First-principles data

[PBEsol] (10-11)-oriented Nb7Fe6 mu phase surface, 8.4 Å film: theoretical electronic band gap = 0.00 eV
[r2SCAN] (110)-oriented tetragonal germanium(II) telluride surface (No. 83), 13.8 Å film (remark: doubtful: the gap is so narrow that the bands may be crossed or inverted): theoretical electronic band gap = 0.02 eV; vs experimental value: bulk GeTe (amorphous): optical gap 0.7 eV (298 K, Tauc extrapolation, optical absorption)
[r2SCAN+rVV10] ScPdAg (I4mm), (110) surface, 9.7 Å film: theoretical electronic band gap = 0.00 eV
[sX-LDA] RbAuSeS2 (C2/c): theoretical electronic band gap = 2.11 eV